{"formula": "MgZn2Se3", "sg": "Cc", "xc": "r²SCAN", "elastic constant (C44) [GPa]": 22.0, "elastic constant (C55) [GPa]": 21.2, "elastic constant (C66) [GPa]": 27.7, "elastic constant (C15) [GPa]": 9.4, "elastic constant (C25) [GPa]": -9.0, "elastic constant (C35) [GPa]": -0.3}
{"formula": "SrGeOSe2", "sg": "P212121", "xc": "r²SCAN", "elastic constant (C11) [GPa]": 36.8, "elastic constant (C12) [GPa]": 12.7, "elastic constant (C13) [GPa]": 14.4, "elastic constant (C22) [GPa]": 63.4, "elastic constant (C23) [GPa]": 17.8, "elastic constant (C33) [GPa]": 41.4}
{"formula": "CaLaMnCrO6", "sg": "Pc", "xc": "r2SCAN+U and HSE06", "elastic constant (C46) [GPa]": 1.4}
{"formula": "MgBe2Te3", "sg": "Cc", "xc": "r2SCAN+rVV10 and r2SCAN", "elastic constant (C46) [GPa]": -7.8}
{"formula": "Cd2Sn2AsP3", "sg": "C2", "xc": "r2SCAN+rVV10 and r2SCAN", "elastic constant (C46) [GPa]": 0.1}
{"formula": "Sr2AlSbTe5", "sg": "Cmc21", "xc": "r2SCAN+rVV10 and r2SCAN", "elastic constant (C44) [GPa]": 14.9, "elastic constant (C55) [GPa]": 31.9, "elastic constant (C66) [GPa]": 19.2}
{"formula": "Eu2GeSe4", "sg": "P21", "xc": "PBEsol+U", "elastic constant (C44) [GPa]": 18.4, "elastic constant (C55) [GPa]": 21.9, "elastic constant (C66) [GPa]": 15.6, "elastic constant (C15) [GPa]": -7.8, "elastic constant (C25) [GPa]": 1.8, "elastic constant (C35) [GPa]": 4.4}
{"formula": "AgScSe2", "sg": "P212121", "xc": "r²SCAN", "elastic constant (C44) [GPa]": 26.3, "elastic constant (C55) [GPa]": 30.6, "elastic constant (C66) [GPa]": 23.8}